ScNbCo2Sb2 [Pmn21] / r2SCAN / nearest neighbours (Nb–Co) 2.40 Å / nearest neighbours (Co–Sb) 2.52 Å / nearest neighbours (Sc–Co) 2.62 Å
CaGaAl [P6₃mc] / r2SCAN / states at the Fermi level per eV per atom of its element (Ca 3d) 0.13 / states at the Fermi level per eV per atom of its element (Ga 4s) 0.011 / states at the Fermi level per eV per atom of its element (Ga 4p) 0.075 / states at the Fermi level per eV per atom of its element (Al 3p) 0.065
C32H32ClN4O4Ru2 [I-4] / r2SCAN+rVV10 / elastic constant (C11) 32.2 GPa / elastic constant (C12) 12.7 GPa / elastic constant (C13) 4.7 GPa / elastic constant (C33) 40.1 GPa / elastic constant (C44) 1.6 GPa / elastic constant (C66) 14.2 GPa
Ba₂Mn₂As₂O [C2/m] / r2SCAN / quadrupole coupling size (Mn) 13.5 MHz / highest NQR line (Mn) 3.69 MHz / field gradient Vzz (As) -1.49 ×10²¹ V/m² / field gradient's asymmetry (As) 0.01 / quadrupole coupling size (As) 11.2 MHz / highest NQR line (As) 5.59 MHz
Cs₂RbAlAs₂ [Ibam] / r2SCAN+rVV10 / bulk modulus 18 GPa
La₂YAg₃ [P4/mmm] / r2SCAN / absorption of a small sphere in water (400 to 700 nm) 28 μm²/μm³ / absorption of a small sphere in water (700 to 1350 nm) 7.3 μm²/μm³
Y₃RuGa₃Si₂ [P6̄2m] / r2SCAN / electrons per atom (filled shells, Ga 4p) 2.1 / band centre from the Fermi level (filled shells, Ga 4p) -3.28 eV / electrons per atom (filled shells, Si 3p) 3.0 / band centre from the Fermi level (filled shells, Si 3p) -2.72 eV
NaSrYCl₆ [P3̄1c] / r2SCAN+rVV10 / mean electron effective mass 2.10 m_e